DFT results

| Formula | Symmetry | System | Theory | Remark | A$_{iso}$(¹⁷⁷Hf) [MHz] | ¹⁷⁷Hf anisotropic hyperfine parameter b (A∥ = a + 2b) [MHz] |
|---|---|---|---|---|---|---|
| monoclinic hafnium(IV) oxide | - | complex formed by N at an interstitial site and a Ta dopant on a Hf site, charge -3, spin 1/2, about C1 symmetry, nucleus: Hf with 7 O at 2.04 to 2.24 Å, 3.48 Å from the atom with the most spin | r2SCAN on HSE06 geometries | hardly checked against measurements for such a metal; the isotropic part lacks core polarization | 8.72 | -0.29 |
| ordered Hf$_{0.5}$Zr$_{0.5}$O$_{2}$ | Pc, no. 7 | complex formed by an Y dopant on a Hf site and a Sr dopant on a Hf site, polar orthorhombic phase, Hf and Zr in alternate (001) planes, charge 0, spin 1/2, about C1 symmetry, nucleus: Hf with 7 O at 1.96 to 2.25 Å, 3.14 Å from the atom with the most spin | r2SCAN on HSE06 geometries | a lower, rearranged state exists; the isotropic part lacks core polarization | -5.74 | -0.16 |